Calculated properties

Within HSE06, Al2 S1 Se2 [Imm2, orthorhombic] is found to have a theoretical band gap of 3.3 eV. Within HISS+SOC, Ba6 Mg1 S8 Zn1 [R32, rhombohedral] is found to have a theoretical band gap of 3.3 eV. Bi1 S1 Sb3 Te5 [R3m, rhombohedral] was studied in HSE06, where its theoretical band gap equals 0.6 eV. Ge3Pb11 [R3m] was studied in TM, where its theoretical band gap equals 0.0 eV. K3Ag3Sb2 [R-3m] was studied in HSE06, where its theoretical band gap equals 1.8 eV. Hg4 Mg2 S3 Se3 [P1, triclinic] was studied in GW (G₀W₀@r2SCAN), where its theoretical band gap equals 1.3 eV. Within PBEsol, Ni1 P2 Y1 [I-4m2, tetragonal] is found to have a theoretical band gap of 0.0 eV. Within PBEsol0, AlPSiS [P3m1] is found to have a theoretical band gap of 2.3 eV. B1 N3 Ti4 [Pm-3m, cubic] was studied in HSE06, where its theoretical band gap equals 0.0 eV. Within PBEsol, Fr3 I1 O1 [P63/mmc, hexagonal] is found to have a theoretical band gap of 1.4 eV. Cl2 Ge1 I2 Pb1 [P-1, triclinic] (on the lattice of SnPbCl2I2) was studied in HSE06, where its theoretical band gap equals 3.2 eV. Within HSE06, Cu1 Ge1 Hf1 [P63/mmc, hexagonal] is found to have a theoretical band gap of 0.0 eV. Within HSE06, Al2 Ni1 Ru1 [I-4m2, tetragonal] is found to have a theoretical band gap of 0.0 eV. Cd3 Pb1 S4 [Cm, monoclinic] (+3% biaxial strain in the (100) plane) was studied in r2SCANh, where its theoretical band gap equals 1.6 eV. Within HSE06, As2 B4 N1 Sb1 [I-42m, tetragonal] (at 0.5 GPa) is found to have a theoretical band gap of 1.9 eV. Within r2SCAN, RuNiGaAl [Pmmm] is found to have a theoretical band gap of 0.0 eV. Ag6 Se6 Te1 [R-3m, rhombohedral] was studied in TASK, where its theoretical band gap equals 0.0 eV. Within r2SCAN0, Hg1 Mg1 S2 [C2/m, monoclinic] is found to have a theoretical band gap of 3.5 eV. Within HSE06, CaLaAgSeTe2 [Cmcm] is found to have a theoretical band gap of 1.5 eV. Cd3 Mg1 S1 Se3 [R3m, rhombohedral] was studied in r2SCAN, where its theoretical band gap equals 1.4 eV. Within GW (G₀W₀@HSE06), B2 Cl3 I3 [Pm, monoclinic] (at 3 GPa) is found to have a theoretical band gap of 5.0 eV. Within HSE06, N4 Sc3 Ti1 [Cmmm, orthorhombic] is found to have a theoretical band gap of 0.0 eV. Within HSE06, Ga5PN3Sb [R3m] is found to have a theoretical band gap of 0.0 eV. In1 Nb1 O4 [C2/m, monoclinic] was studied in HSE06, where its theoretical band gap equals 5.1 eV.